Simulation summary

| formula | case | method | remark | oxygen–carbon bond length [Å] | length of the O-Ti bond to the substrate [Å] | vertical offset Δz from the highest non-H atom of the pre-adsorption surface [Å] |
|---|---|---|---|---|---|---|
| bare rutile TiO2(110) | O atom (in CH3O; bonded to C, and to Ti of the surface) of the adsorbed product of the step MeOH → OMe* + H* (MeOH dissociates at a bond to H), coverage 0.87 per nm² | r2SCAN+rVV10 | the product may have lower forms | 1.41 | 1.80 | 0.8 |